Computed values

1. ordered La₂Sc₂Se₀.₅S₀.₅ in C2/m, no. 12: DFT (r2SCAN) mean bond length between the Sc site and its 3 nearest neighbours 2.954 angstrom